DFT results

Q: What does HSE give for germanium replacing gallium neighboring boron replacing gallium in α-gallium mononitride?
A: The binding energy (positive if they attract) (Fermi level at the valence band's top) is -0.08 eV, the binding energy (positive if they attract) (Fermi level at mid-gap) is -0.04 eV, the binding energy (positive if they attract) (Fermi level at the conduction band's bottom) is -0.03 eV and the binding energy (positive if they attract) (between neutral defects) is -0.03 eV.

Task: estimate the r²SCAN result for the (0 0 1) surface plane of IrRh3La2Ge4 in P-4m2 (La termination above Ge).
Answer: work function 2.4 eV

Task: estimate the r²SCAN result for the (0001) surface plane of Ru3Ba6O14 in P3 (a half layer of O termination above 3 Ba and, on the other side, a half layer of O termination above 3 O).
Answer: mean surface energy 0.47 J/m² and mean tensile surface stress averaged over directions 0.2 N/m

Task: estimate the HSE06 on a learned potential's paths result for Ca_i diffusion in CaScO4B in Pnma (ion charge: 2, path: the easiest).
Answer: migration barrier 0.43 eV